Simulation summary

## YAl3N4 [Cm, no. 8], potassium interstitial (K_i), alloy with an ordered atomic arrangement
r²SCAN results
remark: this charge state isn't settled
shortest K–N bond length, q = 0: 2.42 angstrom